[Co(C2H3N3)(H2O)5]²⁺ in aqueous solution, octahedral, quartet, ligand bound by 1 ring N, protonated at ring N; ligand, in any protonation state: 1,2,3-triazole; B3LYP-D4/C-PCM with no outer waters; r(Co–N_ring): 2.106 angstrom; shortest Co–O(water) distance: 2.121 angstrom; maximum Co–O(water) bond length: 2.147 angstrom